Simulation summary

DFT (r2SCAN) run on tetragonal SrAgAuSn2 intermetallic (#119) finished: states at the Fermi level = 0.31 per eV per atom
DFT (r2SCAN) run on cubic ScMgNiZn intermetallic (#216) finished: states at the Fermi level = 0.58 per eV per atom